First-principles data

With DFT-r2SCAN, we obtain for Tl3Cu2Cl4F2 [I4/mmm] a DOS at the Fermi level (SOC included) of 0.11 per eV per atom.
With DFT-r2SCAN, we obtain for Ti3NiPt2 [Cmmm] a DOS at the Fermi level (SOC included) of 0.69 per eV per atom and an atomisation energy per atom including spin-orbit effects of 5.57 eV/atom.
With DFT-r2SCAN, we obtain for MnAu8In2 [C2/m] a DOS at the Fermi level (SOC included) of 0.30 per eV per atom.
Calculations on Mo6PtGe [Pm-3] with DFT-r2SCAN yield a DOS at the Fermi level (SOC included) of 0.43 per eV per atom.
Calculations on B33 HfPt [Cmcm] with DFT-r2SCAN yield a DOS at the Fermi level (SOC included) of 0.41 per eV per atom and an atomisation energy per atom including spin-orbit effects of 6.80 eV/atom.
With DFT-r2SCAN, we obtain for Hf2Zr6Pd3Ag [P4/mmm] a DOS at the Fermi level (SOC included) of 0.58 per eV per atom.
Calculations on Ti2Pd3Au3 [R32] with DFT-r2SCAN yield a DOS at the Fermi level (SOC included) of 0.41 per eV per atom.
With DFT-r2SCAN, we obtain for W3Mo13 [Amm2] a DOS at the Fermi level (SOC included) of 0.50 per eV per atom.
Calculations on Sc4IrSb [P21/m] with DFT-r2SCAN yield a DOS at the Fermi level (SOC included) of 0.80 per eV per atom.
With DFT-r2SCAN, we obtain for Sr2AgHg [Amm2] a DOS at the Fermi level (SOC included) of 0.54 per eV per atom.
With DFT-r2SCAN, we obtain for TiMnRhSn [F-43m] a DOS at the Fermi level (SOC included) of 0.66 per eV per atom.
Calculations on Mg3InSn2 [C2/c] with DFT-r2SCAN yield a DOS at the Fermi level (SOC included) of 0.32 per eV per atom.
Calculations on Nb6IrAu [Pm-3] with DFT-r2SCAN yield a DOS at the Fermi level (SOC included) of 0.79 per eV per atom.
Calculations on Sr3Au4Sn7 [C2/m] with DFT-r2SCAN yield a DOS at the Fermi level (SOC included) of 0.36 per eV per atom.
With DFT-r2SCAN, we obtain for WNi2RhPt [P21/m] a DOS at the Fermi level (SOC included) of 0.72 per eV per atom and an atomisation energy per atom including spin-orbit effects of 5.56 eV/atom.
With DFT-r2SCAN, we obtain for La3Pd2Sn4 [C2/m] a DOS at the Fermi level (SOC included) of 0.49 per eV per atom.
With DFT-r2SCAN, we obtain for Mg2SbN [R-3m] a DOS at the Fermi level (SOC included) of 0.10 per eV per atom.
Calculations on La3IrGa3 [C2/m] with DFT-r2SCAN yield a DOS at the Fermi level (SOC included) of 0.77 per eV per atom.
Calculations on HfGeAs [P4/nmm] with DFT-r2SCAN yield a DOS at the Fermi level (SOC included) of 0.31 per eV per atom.
Calculations on Hf2TiAs3 [P-3m1] with DFT-r2SCAN yield a DOS at the Fermi level (SOC included) of 0.43 per eV per atom.
Calculations on ScHf2Pd3 [P4/mmm] with DFT-r2SCAN yield a DOS at the Fermi level (SOC included) of 0.84 per eV per atom.
Calculations on Y2Ni4AuAs3 [P-4m2] with DFT-r2SCAN yield a DOS at the Fermi level (SOC included) of 0.55 per eV per atom.
Calculations on NaCuTeSe3 [P21/m] with r²SCAN+rVV10 yield a DOS at the Fermi level (SOC included) of 0.12 per eV per atom.
Calculations on BaAg2SbCl8 [P-1] with r²SCAN+rVV10 yield a DOS at the Fermi level (SOC included) of 0.28 per eV per atom.
Calculations on Gd2CoSiI2 [P3m1] with r²SCAN+rVV10 yield a DOS at the Fermi level (SOC included) of 0.31 per eV per atom.
With DFT-r2SCAN, we obtain for BaSn2 [Fd-3m] a DOS at the Fermi level (SOC included) of 0.48 per eV per atom.
Calculations on Sr2Rh3PtSb4 [P-4m2] with DFT-r2SCAN yield a DOS at the Fermi level (SOC included) of 0.50 per eV per atom.
With DFT-r2SCAN, we obtain for Ca2Rh2GaSn3 [Cm] a DOS at the Fermi level (SOC included) of 0.40 per eV per atom.
Calculations on Ba2U3S8 [C2/m] with r²SCAN+rVV10 yield a DOS at the Fermi level (SOC included) of 0.34 per eV per atom.
Calculations on Mg2PtZn [Cmcm] with DFT-r2SCAN yield a DOS at the Fermi level (SOC included) of 0.34 per eV per atom and an atomisation energy per atom including spin-orbit effects of 3.11 eV/atom.
With DFT-r2SCAN, we obtain for Ni4PtAl [C2/m] a DOS at the Fermi level (SOC included) of 0.90 per eV per atom and an atomisation energy per atom including spin-orbit effects of 4.83 eV/atom.
With DFT-r2SCAN, we obtain for Zr6IrAs2 [P-62m] a DOS at the Fermi level (SOC included) of 0.78 per eV per atom.